FrYO$_2$ (space group No. 194)
functional: r²SCAN+D3(BJ)-ATM
total (electronic + ionic) dielectric constant: 17.8

Au$_3$Ag$_2$ (space group No. 12)
functional: SevenNet-l3i5 (machine-learned potential)
remark: without LO-TO splitting
ω$_{max}$(Γ): 137 cm-1

TaNbVN3 (space group Amm2)
functional: hybrid DFT (HSE06)
calculated energy gap: 0.00 eV

In$_2$S$_2$Te (space group No. 109)
functional: optPBE-vdW
ΔE$_f$: -0.54 eV atom⁻¹

TiMo$_3$B$_4$ (space group No. 25)
functional: r²SCAN+SOC
ΔE$_f$: -0.69 eV atom⁻¹

AlTlSb2 (space group I-42d)
functional: MS-B86bl
atomic volume: 33.4 A^3/atom

ScTiSnN (space group No. 187)
functional: SevenNet-0 (machine-learned potential)
elastic stiffness constant C$_{44}$: 40.53 GPa
isotropic Poisson ratio (VRH): 0.362
polycrystalline longitudinal elastic wave velocity v$_l$: 5.838 km s⁻¹
S-wave velocity of the polycrystalline material: 2.718 km s⁻¹
θ$_D$ from the mean sound velocity: 361.9 K

SnGe$_5$S$_2$Te$_4$ (space group No. 8), -2% uniaxial strain along [100]
functional: DFT (r2SCAN)
remark: doubtful: the cells may differ in a second way, such as a distortion that only some of them made, so their differences needn't come from the stated change
atomic volume: 27.8 A^3/atom

AgTlGeSe$_4$ (space group No. 82)
functional: DFT (r2SCAN)
lowest zone-center optical phonon frequency (negative if imaginary): 42.07 cm-1

HfZr$_2$GeO$_8$ (space group No. 111)
functional: hybrid DFT (HSE06)
remark: doubtful: it includes the strain energy of another functional's geometry
ΔE$_f$: -3.21 eV atom⁻¹

Hf$_4$InGeN$_2$ (space group No. 187), on the lattice of Hf4InSnN2
functional: hybrid DFT (HSE06)
density of states within about 0.2 eV of the Fermi energy: 0.322 states/eV per atom

SrAu2GaSn (space group Imm2)
functional: PET-MAD-S 1.6 (machine-learned potential)
lowest zone-center optical phonon frequency (negative if imaginary): 42.50 cm-1